Relaxed structures from a DFT study of atomic Cl adsorbed on Si-terminated TaSi2(10-12) precovered with 3.9 N(CH3)2 per nm²

They can include metastable forms and reference structures, such as a clean host or a free molecule. Learned potentials proposed many of the starting structures, and made any amorphous part.

A slab (C12ClH36N6Si60Ta27), relaxed in rev-vdW-DF2 with the first 45 atoms held:
142
Lattice="14.3049 0 0 -4.6427 10.6756 0 0 0 25" pbc="T T F"
Si 10.787 1.638 6
Si 6.519 2.264 6.038
Si -0.298 5.197 6
Si 9.74 5.822 6.038
Si 2.923 8.755 6
Si -1.344 9.381 6.038
Si 13.721 0.529 6.488
Si 2.636 4.087 6.488
Si 5.857 7.646 6.488
Ta 8.317 0.564 6.88
Si 4.068 1.101 6.86
Ta 11.538 4.123 6.88
Si 7.289 4.66 6.86
Ta 0.454 7.681 6.88
Si 10.509 8.218 6.86
Ta 0.257 3.004 7.31
Ta 3.478 6.563 7.31
Ta 6.698 10.121 7.31
Ta 1.67 0.107 7.74
Ta 4.891 3.665 7.74
Ta 8.112 7.224 7.74
Si 9.069 3.049 7.759
Si -2.015 6.607 7.759
Si 1.205 10.166 7.759
Si 12.182 1.921 8.132
Si 1.098 5.48 8.132
Si 4.319 9.038 8.132
Si 6.761 2.045 8.581
Si 2.493 2.671 8.62
Si 9.981 5.604 8.581
Si 5.714 6.229 8.62
Si -1.103 9.162 8.581
Si 8.935 9.788 8.62
Si 9.695 0.936 9.069
Si -1.389 4.494 9.069
Si 1.831 8.053 9.069
Si 0.042 1.508 9.442
Si 3.263 5.067 9.442
Si 6.483 8.625 9.442
Ta 4.291 0.971 9.461
Ta 7.512 4.53 9.461
Ta 10.733 8.088 9.461
Ta 10.536 3.411 9.891
Ta -0.548 6.97 9.891
Ta 2.672 10.528 9.891
Ta 11.953 0.53 10.289
Si 5.039 3.44 10.282
Ta 0.862 4.085 10.281
Si 8.277 7.015 10.316
Ta 4.083 7.637 10.283
Si -2.809 10.567 10.308
Si 8.186 2.311 10.697
Si 11.399 5.867 10.715
Si 0.318 9.421 10.716
Si 4.9 10.191 11.123
Si 2.682 2.471 11.234
Si 12.756 3.089 11.18
Si 1.707 6.633 11.178
Si 9.099 9.57 11.228
Si 5.892 6.056 11.268
Si 5.665 1.357 11.712
Si 8.926 4.91 11.728
Si -2.158 8.439 11.759
Ta 0.264 1.445 11.998
Ta 3.523 4.954 11.995
Ta 6.719 8.548 11.961
Si 10.365 1.904 12.199
Si -0.714 5.457 12.171
Si 2.51 9.026 12.188
Ta 6.513 3.806 12.319
Ta 3.329 0.253 12.37
Ta 9.745 7.37 12.408
Si 12.196 0.389 12.906
Ta 7.9 0.866 12.856
Si 1.104 3.917 12.868
Ta 11.168 4.379 12.896
Si 4.314 7.439 12.917
Ta 0.107 7.927 12.875
Si -3.658 9.923 13.043
Si 4.127 2.69 13.169
Si 7.281 6.332 13.292
Si 8.729 3.24 13.542
Si 5.104 9.891 13.502
Si -2.257 6.745 13.567
Si 0.918 10.311 13.578
Si 1.889 6.14 13.831
Si -1.166 2.845 13.862
Cl 9.715 8.699 14.733
N 6.68 0.416 14.837
N -1.182 7.538 14.848
N 9.878 3.814 14.86
N 6.831 6.368 14.994
H -1.871 9.554 15.008
H 0.684 0.988 15.059
H 10.54 1.79 15.096
H 5.671 2.271 15.075
H 2.23 3.539 15.19
H 6.471 4.307 15.172
H 9.241 5.815 15.204
H 7.161 8.438 15.224
H 2.943 9.203 15.165
H -0.475 5.583 15.298
N -0.688 2.516 15.527
N 2.315 5.631 15.475
H 5.074 5.332 15.58
C 6.175 5.256 15.649
C -1.521 8.734 15.645
C 6.172 1.509 15.684
C 10.171 2.626 15.704
C 6.669 7.603 15.738
C 2.64 10.087 15.738
C 9.579 4.94 15.765
C -0.756 6.508 15.815
C 0.193 1.436 15.934
H 5.596 7.87 15.857
C 2.502 4.279 15.956
H 7.013 1.981 16.221
H 9.255 2.304 16.233
H 2.261 7.605 16.177
H -0.604 9.077 16.158
H 3.532 10.514 16.226
H 3.549 4.078 16.262
H 12.51 4.098 16.35
H 10.494 5.208 16.32
H 5.447 1.121 16.425
H 0.107 6.874 16.388
H -2.289 8.499 16.402
H 13.943 0.639 16.469
H 10.92 2.883 16.458
H 8.798 4.658 16.496
H -1.579 6.295 16.523
C 2.572 6.61 16.512
H 1.911 9.789 16.516
H 0.986 1.809 16.61
C -1.091 3.319 16.662
H 6.458 5.211 16.72
H 1.864 4.1 16.844
H 3.646 6.657 16.784
H 7.106 7.502 16.75
H -0.217 3.815 17.131
H 12.737 2.7 17.449
H 2.013 6.365 17.438

A slab (C12ClH36N6Si60Ta27), relaxed in rev-vdW-DF2 with the first 45 atoms held:
142
Lattice="14.3049 0 0 -4.6427 10.6756 0 0 0 25" pbc="T T F"
Si 10.787 1.638 6
Si 6.519 2.264 6.038
Si -0.298 5.197 6
Si 9.74 5.822 6.038
Si 2.923 8.755 6
Si -1.344 9.381 6.038
Si 13.721 0.529 6.488
Si 2.636 4.087 6.488
Si 5.857 7.646 6.488
Ta 8.317 0.564 6.88
Si 4.068 1.101 6.86
Ta 11.538 4.123 6.88
Si 7.289 4.66 6.86
Ta 0.454 7.681 6.88
Si 10.509 8.218 6.86
Ta 0.257 3.004 7.31
Ta 3.478 6.563 7.31
Ta 6.698 10.121 7.31
Ta 1.67 0.107 7.74
Ta 4.891 3.665 7.74
Ta 8.112 7.224 7.74
Si 9.069 3.049 7.759
Si -2.015 6.607 7.759
Si 1.205 10.166 7.759
Si 12.182 1.921 8.132
Si 1.098 5.48 8.132
Si 4.319 9.038 8.132
Si 6.761 2.045 8.581
Si 2.493 2.671 8.62
Si 9.981 5.604 8.581
Si 5.714 6.229 8.62
Si -1.103 9.162 8.581
Si 8.935 9.788 8.62
Si 9.695 0.936 9.069
Si -1.389 4.494 9.069
Si 1.831 8.053 9.069
Si 0.042 1.508 9.442
Si 3.263 5.067 9.442
Si 6.483 8.625 9.442
Ta 4.291 0.971 9.461
Ta 7.512 4.53 9.461
Ta 10.733 8.088 9.461
Ta 10.536 3.411 9.891
Ta -0.548 6.97 9.891
Ta 2.672 10.528 9.891
Ta 11.943 0.512 10.279
Si 5.07 3.47 10.325
Ta 0.861 4.07 10.278
Si 8.286 7.009 10.35
Ta 4.088 7.635 10.282
Si -2.836 10.549 10.29
Si 8.168 2.327 10.7
Si 11.388 5.874 10.695
Si 0.323 9.422 10.695
Si 1.68 6.625 11.122
Si 12.797 3.067 11.154
Si 4.902 10.201 11.159
Si 2.662 2.485 11.26
Si 5.907 6.008 11.292
Si 9.114 9.563 11.264
Si 5.705 1.354 11.713
Si -2.189 8.444 11.713
Si 8.815 4.939 11.858
Ta 0.282 1.407 12.029
Ta 3.498 4.978 11.967
Ta 6.692 8.509 11.987
Si 10.373 1.857 12.115
Si -0.693 5.45 12.18
Si 2.49 9.019 12.177
Ta 3.299 0.238 12.318
Ta 6.529 3.779 12.434
Ta 9.803 7.361 12.479
Ta 11.148 4.373 12.758
Si 12.156 0.281 12.887
Ta 7.944 0.832 12.854
Si 1.105 3.862 12.919
Si 4.295 7.46 12.879
Ta 0.057 7.973 12.86
Si -3.66 9.844 13.151
Si 4.023 2.755 13.313
Si 7.487 6.484 13.379
Si 1.875 6.305 13.5
Si 0.869 10.37 13.541
Si 8.981 3.121 13.612
Si -2.254 6.701 13.571
Si 12.753 2.598 13.805
Si 5.065 9.758 13.782
N 8.773 7.002 14.623
N 6.676 0.319 14.823
Cl 6.42 4.973 14.792
N -1.131 7.427 14.85
H 7.915 8.953 14.752
N 3.604 2.772 15.022
H 6.05 2.332 15.116
H 9.618 5.115 15.144
H 2.587 8.953 15.148
H -2.11 9.295 15.101
H 3.478 0.686 15.242
H 3.746 4.865 15.225
H -0.321 5.478 15.17
H -0.05 0.675 15.379
C 8.493 8.249 15.364
N 12.938 2.307 15.523
H 5.064 7.35 15.476
N 5.394 9.428 15.487
C 9.368 6.078 15.604
H 9.45 8.725 15.642
C 6.452 1.494 15.688
C 3.136 1.606 15.743
C -0.56 6.388 15.739
C -1.607 8.529 15.704
C 2.356 9.861 15.721
H 10.542 0.774 15.788
H 2.035 1.571 15.791
C 3.348 3.994 15.761
H 2.258 4.157 15.913
H 11.673 3.918 15.986
H 10.293 6.519 16.015
C -0.557 1.281 16.143
H 7.416 1.799 16.128
H 0.362 6.769 16.209
C 5.168 8.183 16.185
H -0.747 8.993 16.217
H 7.929 8.023 16.286
H 3.216 10.128 16.345
H 8.66 5.903 16.436
H 1.494 9.652 16.382
C 5.738 10.527 16.366
H 5.75 1.244 16.504
C 12.271 3.151 16.498
H -1.289 6.129 16.528
H -2.314 8.155 16.47
H 13.133 0.608 16.771
H 3.526 1.608 16.78
H 0.21 1.729 16.805
H 3.827 3.947 16.759
H 4.248 8.215 16.808
H 6.006 7.948 16.869
H 6.666 10.296 16.924
H 9.596 0.054 17.126
H 11.593 2.556 17.142
H -1.301 3.651 17.162

A slab (C12ClH36N6Si60Ta27), relaxed in rev-vdW-DF2 with the first 45 atoms held:
142
Lattice="14.3049 0 0 -4.6427 10.6756 0 0 0 25" pbc="T T F"
Si 10.787 1.638 6
Si 6.519 2.264 6.038
Si -0.298 5.197 6
Si 9.74 5.822 6.038
Si 2.923 8.755 6
Si -1.344 9.381 6.038
Si 13.721 0.529 6.488
Si 2.636 4.087 6.488
Si 5.857 7.646 6.488
Ta 8.317 0.564 6.88
Si 4.068 1.101 6.86
Ta 11.538 4.123 6.88
Si 7.289 4.66 6.86
Ta 0.454 7.681 6.88
Si 10.509 8.218 6.86
Ta 0.257 3.004 7.31
Ta 3.478 6.563 7.31
Ta 6.698 10.121 7.31
Ta 1.67 0.107 7.74
Ta 4.891 3.665 7.74
Ta 8.112 7.224 7.74
Si 9.069 3.049 7.759
Si -2.015 6.607 7.759
Si 1.205 10.166 7.759
Si 12.182 1.921 8.132
Si 1.098 5.48 8.132
Si 4.319 9.038 8.132
Si 6.761 2.045 8.581
Si 2.493 2.671 8.62
Si 9.981 5.604 8.581
Si 5.714 6.229 8.62
Si -1.103 9.162 8.581
Si 8.935 9.788 8.62
Si 9.695 0.936 9.069
Si -1.389 4.494 9.069
Si 1.831 8.053 9.069
Si 0.042 1.508 9.442
Si 3.263 5.067 9.442
Si 6.483 8.625 9.442
Ta 4.291 0.971 9.461
Ta 7.512 4.53 9.461
Ta 10.733 8.088 9.461
Ta 10.536 3.411 9.891
Ta -0.548 6.97 9.891
Ta 2.672 10.528 9.891
Ta 11.948 0.533 10.287
Si 5.04 3.434 10.307
Ta 0.864 4.092 10.292
Si 8.27 7.009 10.311
Ta 4.088 7.656 10.293
Si -2.822 10.553 10.293
Si 8.183 2.309 10.712
Si 11.408 5.865 10.717
Si 0.318 9.428 10.715
Si 2.676 2.471 11.202
Si 12.777 3.082 11.182
Si 5.859 6.011 11.225
Si 1.692 6.653 11.194
Si 9.117 9.591 11.221
Si 4.894 10.212 11.183
Si 5.677 1.367 11.726
Si 8.925 4.888 11.749
Si -2.171 8.475 11.726
Ta 0.288 1.406 11.994
Ta 3.486 4.962 11.981
Ta 6.702 8.565 11.993
Si 10.37 1.902 12.191
Si -0.729 5.469 12.197
Si 2.495 9.023 12.223
Ta 3.288 0.267 12.354
Ta 6.521 3.81 12.379
Ta 9.768 7.379 12.37
Si 12.183 0.368 12.892
Ta 7.934 0.848 12.883
Si 1.069 3.907 12.898
Ta 11.178 4.39 12.876
Si 4.304 7.474 12.917
Ta 0.078 7.953 12.876
Si 7.402 6.357 13.032
Si -3.755 9.806 13.147
Si 4.06 2.695 13.156
Si 8.807 3.201 13.561
Si -2.307 6.789 13.585
Si 0.878 10.348 13.551
Si 13.004 2.651 13.836
Si 1.876 6.138 13.825
Si 5.216 9.912 13.849
Cl 6.378 5.133 14.703
N 6.591 0.422 14.844
N 9.863 4.012 14.841
N -1.222 7.583 14.851
H 5.757 2.372 15
H 9.14 6.019 14.979
H -2.047 9.547 14.977
H 6.784 7.818 15.077
H 13.786 0.137 15.222
H 2.336 3.547 15.246
H 2.821 9.212 15.247
H 10.62 2.083 15.305
H -0.405 5.68 15.303
N -0.9 2.194 15.497
N 2.347 5.649 15.466
N 5.685 9.552 15.513
C 6.119 1.565 15.645
C 9.488 5.205 15.626
C -1.694 8.742 15.632
C 10.266 2.982 15.818
C -0.735 6.586 15.822
C 2.329 10.027 15.787
C -0.297 0.949 15.929
H 3.879 4.213 15.854
C 2.776 4.328 15.882
C 6.645 8.535 15.891
H 0.807 1.025 16.022
H 7.637 8.976 16.124
H 6.958 1.956 16.248
H -1.317 4.12 16.215
H 10.385 5.564 16.161
H 2.283 7.61 16.203
H -0.854 9.135 16.232
H 9.414 0.588 16.315
H 5.301 1.258 16.325
H 3.896 6.853 16.311
H -2.514 8.447 16.314
H 1.434 9.64 16.31
H 8.704 4.96 16.363
C 2.803 6.667 16.394
H 0.119 6.996 16.383
H 9.406 2.725 16.466
C -0.786 3.213 16.523
H 11.07 3.37 16.456
H -1.538 6.329 16.54
H 3.016 10.422 16.545
C 5.48 10.483 16.605
H 0.269 3.484 16.725
H 6.297 7.985 16.788
H 11.073 0.299 16.899
H 13.604 0.66 16.919
H 2.447 4.142 16.923
H 2.59 6.362 17.436
H -1.224 2.857 17.477
H 5.089 9.96 17.5

A slab (C12ClH36N6Si60Ta27), relaxed in rev-vdW-DF2 with the first 45 atoms held:
142
Lattice="14.3049 0 0 -4.6427 10.6756 0 0 0 25" pbc="T T F"
Si 10.787 1.638 6
Si 6.519 2.264 6.038
Si -0.298 5.197 6
Si 9.74 5.822 6.038
Si 2.923 8.755 6
Si -1.344 9.381 6.038
Si 13.721 0.529 6.488
Si 2.636 4.087 6.488
Si 5.857 7.646 6.488
Ta 8.317 0.564 6.88
Si 4.068 1.101 6.86
Ta 11.538 4.123 6.88
Si 7.289 4.66 6.86
Ta 0.454 7.681 6.88
Si 10.509 8.218 6.86
Ta 0.257 3.004 7.31
Ta 3.478 6.563 7.31
Ta 6.698 10.121 7.31
Ta 1.67 0.107 7.74
Ta 4.891 3.665 7.74
Ta 8.112 7.224 7.74
Si 9.069 3.049 7.759
Si -2.015 6.607 7.759
Si 1.205 10.166 7.759
Si 12.182 1.921 8.132
Si 1.098 5.48 8.132
Si 4.319 9.038 8.132
Si 6.761 2.045 8.581
Si 2.493 2.671 8.62
Si 9.981 5.604 8.581
Si 5.714 6.229 8.62
Si -1.103 9.162 8.581
Si 8.935 9.788 8.62
Si 9.695 0.936 9.069
Si -1.389 4.494 9.069
Si 1.831 8.053 9.069
Si 0.042 1.508 9.442
Si 3.263 5.067 9.442
Si 6.483 8.625 9.442
Ta 4.291 0.971 9.461
Ta 7.512 4.53 9.461
Ta 10.733 8.088 9.461
Ta 10.536 3.411 9.891
Ta -0.548 6.97 9.891
Ta 2.672 10.528 9.891
Ta 11.945 0.517 10.285
Si 5.052 3.464 10.299
Ta 0.858 4.074 10.284
Si 8.276 7.017 10.306
Ta 4.086 7.641 10.293
Si -2.823 10.555 10.282
Si 8.183 2.312 10.7
Si 11.396 5.859 10.718
Si 0.323 9.425 10.7
Si 1.687 6.616 11.119
Si 4.902 10.183 11.138
Si 12.78 3.063 11.18
Si 9.137 9.592 11.226
Si 2.669 2.499 11.277
Si 5.912 6.071 11.324
Si 5.678 1.358 11.733
Si -2.204 8.473 11.722
Si 8.921 4.904 11.763
Ta 0.304 1.395 11.994
Ta 3.533 4.99 11.973
Ta 6.747 8.553 11.986
Si 10.336 1.895 12.162
Si -0.724 5.467 12.185
Si 2.491 9.021 12.184
Ta 3.288 0.241 12.32
Ta 6.526 3.808 12.342
Ta 9.758 7.371 12.356
Ta 7.924 0.828 12.841
Si 12.16 0.368 12.877
Si 1.077 3.874 12.916
Ta 11.188 4.335 12.888
Si 4.358 7.513 12.924
Ta 0.042 7.977 12.86
Si -3.752 9.804 13.177
Si 4.055 2.784 13.299
Si 7.407 6.332 13.338
Si 1.874 6.309 13.499
Si 8.753 3.216 13.576
Si -2.319 6.744 13.579
Si 0.871 10.359 13.552
Si 5.21 9.948 13.688
Si 12.98 2.567 13.835
N 6.669 0.323 14.836
N -1.188 7.53 14.83
N 9.977 3.757 14.852
N 3.538 2.781 14.982
H 3.254 0.707 15.13
H 10.49 1.694 15.09
H 6.03 2.333 15.113
N 7.212 6.374 15.08
H -2.205 9.38 15.071
H 5.97 4.685 15.167
H 3.771 4.858 15.228
H -0.28 5.642 15.169
H 9.564 5.796 15.2
H 2.68 8.987 15.161
H 8.81 10.672 15.2
H 8.346 8.135 15.331
N -0.901 2.09 15.484
C 2.924 1.636 15.623
H 1.82 1.676 15.557
C 6.361 1.476 15.704
C 10.283 2.579 15.698
C 3.326 3.996 15.742
C -0.578 6.533 15.735
C -1.691 8.626 15.677
C 2.386 9.874 15.737
C 9.809 4.896 15.763
C 6.367 5.47 15.829
Cl 5.656 9.747 15.817
H 2.243 4.21 15.869
C 7.833 7.373 15.936
C 13.533 0.743 16.003
H -1.054 4.067 16.167
H 0.318 6.965 16.211
H -0.843 9.105 16.197
H 7.274 1.757 16.255
H 11.156 2.794 16.325
H 10.761 5.06 16.298
H 5.515 6.016 16.279
H 5.576 1.216 16.438
H 9.424 2.357 16.358
H -2.403 8.239 16.431
H 1.521 9.615 16.376
H 3.226 10.173 16.377
H 0.204 0.595 16.508
C -0.723 3.085 16.522
H 9.023 4.69 16.512
H -1.3 6.245 16.523
H 8.574 6.912 16.618
H 7.077 7.871 16.559
H 12.735 0.529 16.741
H 3.213 1.582 16.692
H 6.92 4.98 16.656
H 0.337 3.166 16.841
H 3.774 3.909 16.752
H 12.993 2.83 17.426

A slab (C12ClH36N6Si60Ta27), relaxed in rev-vdW-DF2 with the first 45 atoms held:
142
Lattice="14.3049 0 0 -4.6427 10.6756 0 0 0 25" pbc="T T F"
Si 10.787 1.638 6
Si 6.519 2.264 6.038
Si -0.298 5.197 6
Si 9.74 5.822 6.038
Si 2.923 8.755 6
Si -1.344 9.381 6.038
Si 13.721 0.529 6.488
Si 2.636 4.087 6.488
Si 5.857 7.646 6.488
Ta 8.317 0.564 6.88
Si 4.068 1.101 6.86
Ta 11.538 4.123 6.88
Si 7.289 4.66 6.86
Ta 0.454 7.681 6.88
Si 10.509 8.218 6.86
Ta 0.257 3.004 7.31
Ta 3.478 6.563 7.31
Ta 6.698 10.121 7.31
Ta 1.67 0.107 7.74
Ta 4.891 3.665 7.74
Ta 8.112 7.224 7.74
Si 9.069 3.049 7.759
Si -2.015 6.607 7.759
Si 1.205 10.166 7.759
Si 12.182 1.921 8.132
Si 1.098 5.48 8.132
Si 4.319 9.038 8.132
Si 6.761 2.045 8.581
Si 2.493 2.671 8.62
Si 9.981 5.604 8.581
Si 5.714 6.229 8.62
Si -1.103 9.162 8.581
Si 8.935 9.788 8.62
Si 9.695 0.936 9.069
Si -1.389 4.494 9.069
Si 1.831 8.053 9.069
Si 0.042 1.508 9.442
Si 3.263 5.067 9.442
Si 6.483 8.625 9.442
Ta 4.291 0.971 9.461
Ta 7.512 4.53 9.461
Ta 10.733 8.088 9.461
Ta 10.536 3.411 9.891
Ta -0.548 6.97 9.891
Ta 2.672 10.528 9.891
Ta 11.963 0.525 10.3
Si 5.045 3.451 10.313
Ta 0.865 4.083 10.273
Si 8.283 7.008 10.325
Ta 4.093 7.645 10.284
Si -2.812 10.551 10.33
Si 8.178 2.311 10.708
Si 11.389 5.885 10.697
Si 0.316 9.432 10.69
Si 2.644 2.438 11.237
Si 12.762 3.097 11.159
Si 5.913 6.036 11.224
Si 1.699 6.652 11.154
Si 4.922 10.209 11.178
Si 9.106 9.553 11.287
Si 8.896 4.94 11.728
Si 5.689 1.331 11.764
Si -2.225 8.461 11.784
Ta 0.24 1.424 11.995
Ta 3.48 5.006 12.008
Ta 6.712 8.516 11.991
Si -0.685 5.407 12.119
Si 10.343 1.922 12.184
Si 2.519 9.015 12.173
Ta 3.309 0.233 12.431
Ta 6.541 3.824 12.372
Ta 9.798 7.34 12.444
Ta 0.071 7.956 12.776
Si 12.132 0.412 12.914
Ta 7.954 0.827 12.859
Si 1.124 3.9 12.882
Ta 11.162 4.422 12.856
Si 4.314 7.482 12.89
Si 4.188 2.812 13.068
Si 7.288 6.254 13.209
Si -3.727 9.908 13.18
Si 8.758 3.234 13.554
Si -2.058 6.677 13.598
Si 0.966 10.276 13.553
Si -1.227 2.855 13.784
Si 1.845 6.332 13.826
Si 5.135 9.765 13.802
N 10.078 8.778 14.545
H 7.964 9.047 14.587
Cl 3.255 1.587 14.74
N 6.701 0.337 14.842
N 9.869 3.95 14.831
H 9.132 5.93 15.026
H 6.001 2.341 15.063
H 10.552 1.981 15.158
H 3.808 4.746 15.228
H -2.17 8.743 15.159
H 2.729 9.022 15.217
H 0.175 0.867 15.327
H 5.106 7.245 15.303
C 8.803 8.897 15.27
N 5.625 9.282 15.446
N -0.82 2.705 15.487
N 2.181 6.049 15.521
C -3.177 8.683 15.59
C 6.35 1.503 15.678
C 10.269 2.86 15.744
C 9.455 5.096 15.659
H -1.441 4.689 15.847
H 8.62 7.964 15.833
C 2.5 9.945 15.767
H 11.376 0.35 15.871
C 3.175 5.128 16.041
H 8.842 9.729 15.992
C 0.009 1.668 16.061
H 0.671 7.381 16.119
H -3.269 7.731 16.139
C 5.353 8.003 16.063
H 7.258 1.831 16.213
C -0.841 3.895 16.319
H 8.625 4.814 16.336
H 10.316 5.427 16.266
H -3.301 9.516 16.308
H 3.399 10.275 16.307
H 5.574 1.24 16.418
H 1.001 2.062 16.36
H 9.426 2.591 16.408
H 11.12 3.17 16.362
C 6.128 10.265 16.388
H 0.185 4.286 16.457
H 2.701 4.263 16.549
H 1.699 9.731 16.498
C 1.449 6.743 16.565
H 6.237 7.643 16.626
H 3.828 5.631 16.78
H 4.502 8.049 16.776
H 9.97 0.113 16.953
H -0.465 1.234 16.966
H 6.775 9.771 17.134
H 2.126 7.375 17.174
H -1.255 3.678 17.324
H 0.96 6.031 17.256

A slab (C12H36N6Si60Ta27), relaxed in rev-vdW-DF2 with the first 45 atoms held:
141
Lattice="14.3049 0 0 -4.6427 10.6756 0 0 0 25" pbc="T T F"
Si 10.787 1.638 6
Si 6.519 2.264 6.038
Si -0.298 5.197 6
Si 9.74 5.822 6.038
Si 2.923 8.755 6
Si -1.344 9.381 6.038
Si 13.721 0.529 6.488
Si 2.636 4.087 6.488
Si 5.857 7.646 6.488
Ta 8.317 0.564 6.88
Si 4.068 1.101 6.86
Ta 11.538 4.123 6.88
Si 7.289 4.66 6.86
Ta 0.454 7.681 6.88
Si 10.509 8.218 6.86
Ta 0.257 3.004 7.31
Ta 3.478 6.563 7.31
Ta 6.698 10.121 7.31
Ta 1.67 0.107 7.74
Ta 4.891 3.665 7.74
Ta 8.112 7.224 7.74
Si 9.069 3.049 7.759
Si -2.015 6.607 7.759
Si 1.205 10.166 7.759
Si 12.182 1.921 8.132
Si 1.098 5.48 8.132
Si 4.319 9.038 8.132
Si 6.761 2.045 8.581
Si 2.493 2.671 8.62
Si 9.981 5.604 8.581
Si 5.714 6.229 8.62
Si -1.103 9.162 8.581
Si 8.935 9.788 8.62
Si 9.695 0.936 9.069
Si -1.389 4.494 9.069
Si 1.831 8.053 9.069
Si 0.042 1.508 9.442
Si 3.263 5.067 9.442
Si 6.483 8.625 9.442
Ta 4.291 0.971 9.461
Ta 7.512 4.53 9.461
Ta 10.733 8.088 9.461
Ta 10.536 3.411 9.891
Ta -0.548 6.97 9.891
Ta 2.672 10.528 9.891
Ta 11.947 0.526 10.292
Si 5.035 3.441 10.287
Ta 0.861 4.085 10.295
Si 8.273 7.018 10.3
Ta 4.081 7.635 10.287
Si -2.815 10.555 10.298
Si 8.185 2.31 10.701
Si 11.401 5.865 10.719
Si 0.31 9.425 10.722
Si 4.9 10.179 11.13
Si 2.681 2.474 11.231
Si 12.769 3.076 11.188
Si 1.693 6.631 11.189
Si 9.142 9.598 11.21
Si 5.893 6.068 11.3
Si 5.656 1.357 11.72
Si 8.927 4.909 11.733
Si -2.175 8.477 11.736
Ta 0.293 1.408 12
Ta 3.52 4.965 11.996
Ta 6.751 8.557 11.967
Si 10.353 1.906 12.189
Si -0.738 5.465 12.202
Si 2.492 9.029 12.196
Ta 6.51 3.809 12.326
Ta 3.293 0.26 12.37
Ta 9.752 7.382 12.353
Si 12.188 0.363 12.896
Ta 7.9 0.865 12.859
Si 1.074 3.889 12.898
Ta 11.166 4.367 12.893
Si 4.301 7.433 12.927
Ta 0.083 7.94 12.883
Si 4.116 2.701 13.168
Si -3.766 9.798 13.165
Si 7.359 6.34 13.282
Si 5.088 9.857 13.514
Si 8.723 3.249 13.562
Si -2.335 6.79 13.574
Si 0.891 10.32 13.592
Si 12.99 2.638 13.834
Si 1.841 6.117 13.828
N 6.674 0.436 14.832
N -1.248 7.565 14.849
N 9.887 3.824 14.872
N 6.984 6.458 14.991
H -2.019 9.55 14.979
H 10.448 1.772 15.129
H 5.716 2.321 15.05
H 13.827 0.173 15.226
H 6.11 4.557 15.156
H 9.365 5.858 15.21
H 7.878 8.353 15.195
H 2.913 9.213 15.189
H 2.31 3.566 15.258
H -0.474 5.643 15.306
N -0.94 2.212 15.505
N 2.268 5.665 15.487
C -1.693 8.732 15.632
C 6.186 1.548 15.668
C 10.179 2.648 15.732
C 6.153 5.513 15.701
C 7.209 7.676 15.746
C 2.622 10.111 15.746
C 9.62 4.959 15.776
H 5.116 5.885 15.798
C -0.828 6.541 15.823
H 6.259 8.219 15.943
C -0.353 0.972 15.97
C 2.631 4.345 15.965
H 3.721 4.228 16.122
H 0.735 1.072 16.175
H 7.036 2.001 16.208
H -1.524 4.094 16.215
H 2.007 7.629 16.159
H -0.845 9.098 16.239
H 3.521 10.534 16.227
H 9.288 2.401 16.34
H -2.527 8.458 16.307
H 5.445 1.185 16.406
H 11.003 2.883 16.413
H 10.531 5.158 16.366
H -0.017 6.936 16.45
C -0.942 3.225 16.541
H 8.798 4.721 16.475
H -1.676 6.275 16.483
C 2.459 6.689 16.494
H 1.891 9.835 16.53
H 6.546 5.324 16.721
H 3.53 6.884 16.709
H 7.669 7.44 16.727
H 0.08 3.568 16.794
H 13.459 0.648 16.908
H 2.136 4.147 16.936
H 12.912 2.831 17.473
H 1.983 6.394 17.451
